Computed values

Ti2TaGe in P4/mmm, (110) surface, 9.4 Å film | DFT-r2SCAN | WF 4.51 eV
Ba$_{2}$Au$_{3}$CuAs$_{4}$ (barium gold copper arsenide) in C222 | OFR2 | average DOS within approximately ±0.4 eV of the Fermi level 0.368 states/eV per atom